Calculated properties

When SrGa2Si4 [No. 36] is calculated with r²SCAN, the bulk modulus is 75 GPa.